Task: estimate the PBE0-D3(BJ)/SMD//B3LYP-D4 result for zinc–oxygen bond breaking in Zn(OH)(H<sub>2</sub>O)<sub>2</sub>–OIn(OH)<sub>2</sub>(H<sub>2</sub>O) on reaction with H<sub>3</sub>PO<sub>4</sub> in water (cluster model of an oxide of indium, gallium, zinc or tin, for example IGZO or ITO) (3 additional explicit waters, etchant concentration 1 mol L⁻¹, via initial coordination of the entering ligand to the metal, not the lowest route located) (remark: this method missed its lab check; the metal has fewer neighbors than in many solids, so may react far more easily than its film; the metal may hold too few waters; ωB97M-V's barriers on metals are below measured ones; forms with a further bridge, which can be much lower, were left out).
Answer: Gibbs energy barrier at 25 °C (largest rise from the reactants or any minimum reached first) 38.2 kJ/mol

Task: estimate the LC-ωPBE-D3(BJ)/SMD//B3LYP-D4 result for the breaking of the silicon-silicon bond in Si(SiH<sub>3</sub>)<sub>2</sub>(OH)-SiH<sub>3</sub> (a molecular model of silicon) by liquid water (1 further explicit water, in pure water, direct path with no adduct) (remark: this method missed its lab check).
Answer: Gibbs energy barrier at 25 °C (largest rise from the reactants or any minimum reached first) 143.9 kJ/mol and log10 of the Eyring rate per bond in s⁻¹ (25 °C, in pure water) -12.4

Task: estimate the PBE0-D3(BJ)/SMD//B3LYP-D4 result for the reaction of H<sub>3</sub>PO<sub>4</sub> with GeH<sub>2</sub>(SiH<sub>3</sub>)–OH (model compound for SiGe) that cleaves the Ge–O linkage in aqueous solution (with 3 extra explicit water molecules and 1 M etchant, via an associative route other than the lowest route identified) (remark: this method missed its lab check; rough, as a constrained structure stands in for a saddle).
Answer: Gibbs energy barrier at 25 °C (largest rise from the reactants or any minimum reached first) 55.2 kJ/mol

Task: estimate the PBE0-D3(BJ)/SMD//B3LYP-D4 result for aqueous Si–N cleavage of the Si(NH<sub>2</sub>)<sub>3</sub>-NHSiF<sub>3</sub> cluster model of SiN_x with water as the reactant and H<sub>3</sub>PO<sub>4</sub> as the promoter (3 extra explicit H2O, [etchant] = 1 M, associative pathway) (remark: this method missed its lab check; probably overstates the barrier, as another protonated group would leave first; ωB97M-V's Si-N barriers are far below those from measured etch rates).
Answer: Gibbs energy barrier at 25 °C (largest rise from the reactants or any minimum reached first, even off the path) 116.5 kJ/mol and log10 of the Eyring rate per bond in s⁻¹ (25 °C, 1 mol/L of etchant) -7.6

Task: estimate the r2SCAN-D4/SMD//B3LYP-D4 result for hydrolytic Si–O cleavage facilitated by aqueous H<sub>2</sub>PO<sub>4</sub>⁻ in a Si(OH)<sub>3</sub>-OSi(OH)<sub>3</sub> cluster representing SiO<sub>2</sub> (with 3 extra explicit water molecules and 1 M etchant, via an associative route other than the lowest route identified) (remark: this method missed its lab check).
Answer: Gibbs energy barrier at 25 °C (largest rise from the reactants or any minimum reached first) 67.2 kJ/mol

Q: What does LC-ωPBE-D3(BJ)/SMD//B3LYP-D4 give for the reaction of HF with GeH(SiH<sub>3</sub>)F–SiH<sub>3</sub> (model compound for SiGe) that cleaves the Ge–Si linkage in aqueous solution (with 3 extra explicit water molecules and 1 M etchant, via a direct route with no adduct, other than the lowest route identified) (remark: this method missed its lab check; ωB97M-V's barriers for Ge and SiGe are far above those from measured etch rates)?
A: The Gibbs energy barrier at 25 °C (largest rise from the reactants or any minimum reached first) is 162.2 kJ/mol.

Task: estimate the LC-ωPBE-D3(BJ)/SMD//B3LYP-D4 result for the aqueous cleavage of the Ge-Ge bond of GeF3-GeH3 (a cluster model of germanium) by HF2⁻ (3 further explicit waters, etchant at 1 mol/L, an alternative to the lowest path found, associative path) (remark: this method missed its lab check; rough, as a constrained structure stands in for a saddle; ωB97M-V's barriers for Ge and SiGe are far above those from measured etch rates).
Answer: Gibbs energy barrier at 25 °C (largest rise from the reactants or any minimum reached first) 148.2 kJ/mol

Q: What does DLPNO-CCSD(T)/CBS//B3LYP-D4 plus ωB97M-V/SMD solvation give for the cleavage by aqueous HF of the Si–O bond in the PSG cluster model Si(OH)<sub>3</sub>-OPO(OH)<sub>2</sub> (3 extra explicit H2O, [etchant] = 1 M, associative pathway) (remark: this method missed its lab check)?
A: The Gibbs energy barrier at 25 °C (largest rise from the reactants or any minimum reached first) is 36.7 kJ/mol and the log10 of the Eyring rate per bond in s⁻¹ (25 °C, 1 mol/L of etchant) is 6.4.

Q: What does LC-ωPBE-D3(BJ)/SMD//B3LYP-D4 give for Si-Si scission by H<sub>2</sub>F<sub>3</sub>⁻(aq) (Si model cluster: Si(OH)<sub>3</sub>-SiH<sub>3</sub>) (3 extra explicit H2O, [etchant] = 1 M, associative pathway) (remark: this method missed its lab check)?
A: The Gibbs energy barrier at 25 °C (largest rise from the reactants or any minimum reached first) is 76.4 kJ/mol and the log10 of the Eyring rate per bond in s⁻¹ (25 °C, 1 mol/L of etchant) is -0.6.

Q: What does ωB97M-V/SMD//B3LYP-D4 give for the aqueous cleavage of the Si-O bond of Si(OH)2(O⁻)-OSiH3 (a cluster model of SiO2 in an alkali) by water (helped by H3PO4) (with 3 extra explicit water molecules and 1 M etchant, via an associative route other than the lowest route identified) (remark: this method missed its lab check)?
A: The Gibbs energy barrier at 25 °C (largest rise from the reactants or any minimum reached first) is 62.3 kJ/mol.

Task: estimate the LC-ωPBE-D3(BJ)/SMD//B3LYP-D4 result for aqueous Si-C hydrolysis of low-k OSG (cluster model Si(OSiH<sub>3</sub>)<sub>2</sub>(OH)-CH<sub>3</sub>) (+3 explicit H2O, pure H2O, associative) (remark: this method missed its lab check).
Answer: Gibbs energy barrier at 25 °C (largest rise from the reactants or any minimum reached first) 205.6 kJ/mol and log10 of the Eyring rate per bond in s⁻¹ (25 °C, in pure water) -23.2

Task: estimate the PBE0-D3(BJ)/SMD//B3LYP-D4 result for zinc–oxygen bond breaking in Zn(OH)(H<sub>2</sub>O)<sub>2</sub>–OZn(OH)(H<sub>2</sub>O)<sub>2</sub> on reaction with H<sub>2</sub>SO<sub>4</sub> in water (cluster model of an oxide of indium, gallium, zinc or tin, for example IGZO or ITO) (explicit solvation by 3 extra waters, 1 molar etchant in preassociated form, bond from metal to entering group formed first) (remark: this method missed its lab check; the metal has fewer neighbors than in many solids, so may react far more easily than its film; the metal may hold too few waters; ωB97M-V's barriers on metals are below measured ones; forms with a further bridge, which can be much lower, were left out).
Answer: Gibbs energy barrier at 25 °C (largest rise from the reactants or any minimum reached first) 31.8 kJ/mol and log10 of the Eyring rate per bond in s⁻¹ (25 °C, 1 mol/L of preassociated etchant) 7.2

Task: estimate the ωB97M-V/C-PCM//B3LYP-D4 result for Si-Ge bond breaking by OH⁻(aq) in SiGe modeled as a SiH<sub>2</sub>(OH)-Ge(SiH<sub>3</sub>)<sub>3</sub> cluster (microsolvated by 3 additional H2O, c(etchant) = 1 mol/L, direct path without an adduct) (remark: this method missed its lab check; ωB97M-V's barriers for Ge and SiGe are far above those from measured etch rates).
Answer: Gibbs energy barrier at 25 °C (largest rise from the reactants or any minimum reached first) 55.6 kJ/mol and log10 of the Eyring rate per bond in s⁻¹ (25 °C, 1 mol/L of etchant) 3.0

Q: What does LC-ωPBE-D3(BJ)/SMD//B3LYP-D4 give for NH<sub>3</sub>-assisted hydrolysis of the Al–O bond in the Al<sub>2</sub>O<sub>3</sub> cluster model Al(OH)<sub>2</sub>(H<sub>2</sub>O)-OAl(OH)<sub>2</sub>(H<sub>2</sub>O) in aqueous solution (microsolvated by 3 additional H2O, c(etchant) = 1 mol/L, bond hydrolysis) (remark: this method missed its lab check; the metal has fewer neighbors than in many solids, so may react far more easily than its film; the metal may hold too few waters; ωB97M-V's barriers on metals are below measured ones; forms with a further bridge, which can be much lower, were left out)?
A: The Gibbs energy barrier at 25 °C (largest rise from the reactants or any minimum reached first) is 40.5 kJ/mol and the log10 of the Eyring rate per bond in s⁻¹ (25 °C, 1 mol/L of etchant) is 5.7.

Task: estimate the PBE0-D3(BJ)/SMD//B3LYP-D4 result for H<sub>3</sub>O⁺ attack on Si(SiH<sub>3</sub>)F<sub>2</sub>-SiH<sub>3</sub> (a molecular model of silicon) in water with hydrolysis of the Si–Si bond (with 3 extra explicit water molecules and 1 M etchant, via an associative route other than the lowest route identified) (remark: this method missed its lab check; probably too high, as the hydronium must stay beside the bond).
Answer: Gibbs energy barrier at 25 °C (largest rise from the reactants or any minimum reached first) 150.9 kJ/mol

Q: What does r2SCAN-D4/SMD//B3LYP-D4 give for Si-Si scission by H<sub>2</sub>F<sub>3</sub>⁻(aq) (Si model cluster: Si(SiH<sub>3</sub>)(OH)<sub>2</sub>-SiH<sub>3</sub>) (with 3 extra explicit water molecules and 1 M etchant, via an associative route other than the lowest route identified) (remark: this method missed its lab check)?
A: The Gibbs energy barrier at 25 °C (largest rise from the reactants or any minimum reached first) is 54.2 kJ/mol.